DFT results

Task: estimate the HSE06 result for a neutral Si vacancy defect (site 6 of 6) in monoclinic Ge2Si3Sn2 in Cm (pure-element reservoirs, 42-atom supercell) (remark: doubtful: it includes the strain energy of another functional's geometry).
Answer: defect formation enthalpy ΔHf 2.18 eV

Q: What does optB88-vdW give for a neutral Mo-on-Ta antisite (next to 6 Se) in TaMoSe3Te in Pmm2 (24-atom cell, from the pure elements) (remark: doubtful: the cell's symmetry or starting geometry may have kept it from a lower structure)?
A: The defect formation enthalpy ΔHf is 0.62 eV.

Task: estimate the HSE06 result for a neutral Rh vacancy defect in hexagonal Cr2NRh in P-6m2 (pure-element reservoirs, 36-atom supercell) (remark: doubtful: it includes the strain energy of another functional's geometry).
Answer: defect formation enthalpy ΔHf 3.50 eV

Q: What does r2SCAN give for a neutral Pt vacancy (5-fold site) in Ca2Pt3InAl4 in P-4m2 (30-atom cell, from the pure elements)?
A: The defect formation enthalpy ΔHf is 3.49 eV.

Q: What does PBEsol give for a neutral P-on-vanadium antisite defect (8-fold site) in hexagonal P3V5 in P63/mcm (32-atom host supercell, P-rich regime)?
A: The defect formation enthalpy ΔHf is 1.36 eV.

Q: What does rVV10 give for a neutral S vacancy defect (site 2 of 5) in trigonal Hf4S10Ti in P-3m1 (pure-element reservoirs, 45-atom supercell)?
A: The defect formation enthalpy ΔHf is 1.70 eV.

Task: estimate the LDA result for the neutral H interstitial in monoclinic Pb3S5Zn2 in C2/m (pure-element reservoirs, 30-atom supercell) (remark: doubtful: it includes the strain energy of another functional's geometry).
Answer: defect formation enthalpy ΔHf 0.37 eV

Q: What does SevenNet-l3i5 (machine-learned potential) give for a neutral Pd interstitial in YbPdBi in F-43m (24-atom cell, from the pure elements)?
A: The defect formation enthalpy ΔHf is -0.62 eV.

Task: estimate the r2SCAN result for a neutral Al-on-Sc antisite defect (6-fold site) in monoclinic AlO6Sc3 in C2/m (pure-element reservoirs, 40-atom supercell) (remark: doubtful).
Answer: defect formation enthalpy ΔHf 1.26 eV

Task: estimate the MACE-MPA-0 (machine-learned potential) result for a neutral H interstitial in Cd2HgZn3Se6 in P3m1 (36-atom cell, from the pure elements).
Answer: defect formation enthalpy ΔHf 1.27 eV

Task: estimate the PBEsol result for a neutral Na-on-Mg antisite defect in cubic H6IrMgNa in F-43m (pure-element reservoirs, 36-atom supercell).
Answer: defect formation enthalpy ΔHf 2.45 eV

Q: What does HSE06 give for a neutral Ru-on-W antisite defect (site 3 of 3) in orthorhombic RuTa6W5 in Immm (pure-element reservoirs, 24-atom supercell) (remark: doubtful: it includes the strain energy of another functional's geometry)?
A: The defect formation enthalpy ΔHf is -1.37 eV.